Q: What does DFT-r2SCAN give for the (001) facet of BaMg2InGa (I4mm) (terminated by In over 2 Mg)?
A: The E_vac − E_F is 4.18 eV.